Calculated properties

* bare (010) surface of NiSi (space group Pnma, b < a and b < c), surface Ni atom (bonded to H and 4 Si, and to B of the adsorbate; 0.2 Å above the adsorbate-free surface's top heavy atom) beside reacted B2H6 (split into B2H5 (on Ni and Si) and H (on Si)), coverage 0.89 per nm²: r2SCAN on r2SCAN+rVV10 geometries (remark: the thin slab distorts; the surface is metastable, as it has a lower form; other products may be lower) Bader charge of Ni (ground state) -0.42 e, Bader charge of Ni (with the core hole, counting its charge) -0.04 e
* bare NiAl (110) substrate, surface Ni atom (bonded to 6 Al and 4 Ni, and to C of the adsorbate; 0.1 Å below the adsorbate-free surface's top heavy atom) beside intact adsorbed CF3COOH, coverage 1.08 per nm²: r2SCAN on r2SCAN+rVV10 geometries Bader charge of Ni (ground state) -1.35 e, Bader charge of Ni (with the core hole, counting its charge) -0.70 e